Within r2SCAN+rVV10, a surface Pd atom (bonded to 9 Pd, and to N and Ti of the adsorbate; 0.2 Å above the adsorbate-free surface's top heavy atom; one of 2 alike) beside the adsorbed product of the step Ti(NMe2)4 → Ti(NMe2)3* + NMe2* on pristine Pd(111) (at a coverage of 0.95/nm²) (remark: the product may have lower forms) is found to have a shortest bond length Pd-Pd of 2.72 Å, a longest bond length Pd-Pd of 2.90 Å, a bond length Pd-N (to the adsorbate) of 2.23 Å and a bond length Pd-Ti (to the adsorbate) of 2.66 Å.